Calculated properties

Co6 Li1 P4 (P-6m2, hexagonal) by PET-OMat-S (machine-learned potential) => volume per atom 11.2 Å3/atom
Br6 F3 La1 Lu1 Y1 (Cm, monoclinic) by optPBE-vdW => theoretical band gap 3.63 eV
Ag1 Au3 Ba4 Sb4 (C2, monoclinic) by r2SCAN => formation enthalpy -0.99 eV/atom
Ca4 Zn1 (I4/mmm, tetragonal) by r2SCAN => DOS within ~0.2 eV of EF 0.985 states/eV per atom, arithmetic mean of the Voigt and Reuss shear moduli 15.14 GPa, Hill-averaged Young's modulus 36.97 GPa, c11 49.55 GPa, c12 2.93 GPa, c13 14.88 GPa
B2 PdCu by PBEsol => DOS within ~0.2 eV of EF 1.016 states/eV per atom, average Fermi velocity 2.963 10⁵ m/s, free-carrier plasma energy averaged over all directions 5.966 eV, direction-averaged resistivity scaling figure of merit (ρ0λ) 8.585 10⁻¹⁶ Ω m²
B2 Mg1 Rh2 (I4/mmm, tetragonal), at the lattice parameters of MgCo2B2 by r2SCAN (remark: doubtful: two programs disagree under PBEsol) => direction-averaged resistivity scaling figure of merit (ρ0λ) 15.73 10⁻¹⁶ Ω m², bulk resistivity × MFP, basal plane 12.97 10⁻¹⁶ Ω m²
Ba1 O6 Sc2 Sn1 (R3, rhombohedral) by r2SCAN => formation enthalpy -3.05 eV/atom
PtPdNi2Si2 (P3m1) by r2SCAN => formation enthalpy -0.47 eV/atom